Within HSE06, a (001)-oriented surface of C₁₆H₆O₈Zn₂ [C2/c] (top layer 2 H, then Zn, from the bulk band edges) is found to have an electron affinity of 3.30 eV.
Within r²SCAN, a (100)-oriented surface of NiCoCr₄S₈ [F4̄3m] (top layer Ni, then Cr₂S₄, from the bulk band edges) is found to have an electron affinity of 5.18 eV.